First-principles data

K$_{4}$Al$_{14}$Sb$_{9}$ (space group R3) was studied in r²SCAN, where its density equals 3.46 g/cm³, its energy above competing phases equals 111 meV/atom, its cohesive energy equals 3.05 eV/atom and its states at Fermi level equals 0.26 per eV per atom. ZrTaOs (space group Imma) was studied in r²SCAN, where its density equals 13.90 g/cm³, its cohesive energy equals 7.71 eV/atom and its states at Fermi level equals 0.734 per eV per atom.